crystal  space group  system  method  remark  formation energy [eV per atom]  experimental value
wurtzite cadmium(II) oxide  -  from an initial WZ structure  RPA@r²SCAN  -  -1.18  CdO (Fm-3m): formation enthalpy -1.319 eV/atom (298 K)
C8H10N2O6  P1  -  rVV10  -  -0.55  -
magnesium orthosilicate  I4/mmm, tetragonal  -  r2SCAN meta-GGA  -  -2.74  Mg2SiO4 (forsterite, Pnma): formation enthalpy -512.9 kcal/mol (298 K)
CoAgCuAl  Pmmm  -  OFR2  -  -0.01  -
Ir₂FeNb  P4/mmm, tetragonal  -  HSE06 hybrid DFT  doubtful  -0.56  -
SnMoV₂  Ama2, orthorhombic  -  r2SCAN meta-GGA  -  -0.12  -
CuAlTe2  Pm  -  HSE06+D3(BJ)  doubtful: it includes the strain energy of another functional's geometry  -0.34  -
Sr₂GeF₈  C2/m, monoclinic  -  DFT (PBEsol)  -  -3.30  -